Computed values

According to r²SCAN+rVV10, the etch step (*O)SiF3 + HCl(g) + NH3(g) → *OH + NH3(g) + SiClF3(g) (HCl breaking the last Si-O back bond, with NH3 as the proton's relay; once the site has reacted with 2 HF) on α-cristobalite SiO$_2$(101) surface with 4.9 single silanols/nm² (1.63 nm² cell) has a length of the new O-H bond in the product of 0.96 Å.